{"formula": "Gd,Nb-codoped polar orthorhombic ZrO2 (Pca2₁) with 12.5% Gd and 12.5% Nb on the cation sites", "case": "stress-free, one quasi-random Zr24Gd4Nb4O64 cell, uniform polarization reversal through the tetragonal structure", "xc": "DFT-LDA", "remark": "not checked against measurements", "energy barrier for polarization reversal [meV per formula unit]": 21.2, "energy offset of the reversed-polarization state from the starting state, without dopant migration [meV per formula unit]": -2.9, "half of the polarisation reversal 2P_s along the c-axis [μC/cm²]": 55.4}
{"formula": "bare W(110)", "case": "Mo(CO)6 adsorbed on a full inhibitor layer of CF3COOH (bound by CF3COOH → C2OF3* + O* + ½ H2; 3.4 per nm²), less one molecule per cell,, 1.48 nm² cell, gas at 10 Pa", "xc": "transition-state theory on rev-vdW-DF2//r2SCAN+rVV10", "remark": "not checked against measurements; the adsorbed precursor has a lower state, perhaps behind a barrier; with estimated vibrations", "lg θeq for molecular adsorption at 250 °C, with no reactions considered": -5.2}
{"formula": "the rock-salt TiC(001) / bcc Mo(110) junction", "case": "listed from the bottom up, matched at 5:7 surface cells, strained by up to 1.5%, each crystal's close-packed rows turned from the last one's by 9°", "xc": "DFT (PBEsol)", "remark": "the same calculation in r2SCAN missed its lab check; an idealized interface", "work of adhesion between TiC (bottom) and Mo (top) [J m⁻²]": 3.77}
{"formula": "dissociation of MoBr(CO)3⁺ into MoBr(CO)2⁺ and CO in the gas phase", "xc": "ωB97M-V//ωB97X-D3(BJ)", "remark": "not checked against measurements; a ground state's spin is unsure", "dissociation energy at 0 K [eV]": 1.32}
{"formula": "neutral Li atom interacting with a neutral Ga atom in vacuum", "case": "lowest electronic state found, relative to the separate atoms", "xc": "scalar-relativistic Hartree-Fock", "remark": "not checked against measurements", "two-body interaction energy at 2.2 Å separation [eV]": 0.016}
{"formula": "Ba5Ga5Pb", "sg": "P-6m2", "case": "r2SCAN structure", "xc": "LAK", "ballistic conductance per unit area across the (0001) plane [×10¹⁵ S/m²]": 0.157, "ballistic conductance per unit area across the (10-10) plane [×10¹⁵ S/m²]": 0.194, "ballistic conductance per unit area across the (11-20) plane [×10¹⁵ S/m²]": 0.206, "ballistic conductance per unit area across the (10-11) plane [×10¹⁵ S/m²]": 0.204}
{"formula": "ZnO", "case": "antimony substitutional on zinc, charge +1, no free-carrier scattering, 1e20 defects/cm³, averaged over directions", "xc": "HSE06 (partly with r2SCAN force constants) + T-matrix and Boltzmann transport", "remark": "the same calculation in r2SCAN missed its lab check on dopants that give free carriers", "κL (300 K, defect mass perturbation only) [W/(m K)]": 44.5}
{"formula": "an adlayer of CH3 on Si-terminated hexagonal MoSi2(10-11)", "case": "1.07 nm² cell", "xc": "r2SCAN+rVV10//rev-vdW-DF2", "remark": "not checked against measurements; the surface itself rearranges; at best metastable in rev-vdW-DF2", "ΔE_ads per adsorbate (mean, 12.2 nm^-2, negative = exothermic) [eV]": -1.70}
{"formula": "otherwise hydrogen-covered silicon (001)-(2×1) surface", "case": "reaction Ga(CH3)3(g) → Ga(CH3)2* + CH3* (dissociative adsorption; Ga(CH3)2 goes to the Ge atom and CH3 to the Si atom) at neighbouring atoms of two dimers in one row (bare Si and bare Ge), 2.36 nm² cell", "xc": "HSE06-D3(BJ)//r2SCAN+rVV10", "remark": "not checked against measurements", "adsorption energy of the reactant before it reacts (negative values mean binding) [eV]": -0.87, "reaction energy from separated reactants to product [eV]": -3.01}
{"formula": "the reaction AlHCl2* → AlCl2* + H* on Mo(110)", "xc": "optB88-vdW//rev-vdW-DF2", "remark": "this method puts whole depositions too far uphill", "reaction energy with each species adsorbed separately [eV]": -0.21}
{"formula": "180° polarization domain wall on (10-10) in wurtzite-structure InN", "case": "the zigzag inversion boundary IDB*, at -4% biaxial strain across the polar axis", "xc": "r2SCAN+rVV10", "remark": "not checked against measurements; one structure has almost no gap; small changes of the gap are unreliable", "computed band-gap energy (of a single domain, on the supercell's k-mesh) [eV]": 0.0, "computed band-gap energy (with the walls, on the supercell's k-mesh) [eV]": 0.0, "E_VBM − E_VBM(single domain) [eV]": 0.01, "conduction band edge relative to a single domain's [eV]": 0.01}
{"formula": "the gas-phase reaction TiF2 → TiF + F", "xc": "CCSD(T)//PBE0-D3(BJ)", "reaction enthalpy for bond cleavage at 298 K [kJ mol⁻¹]": 631.9}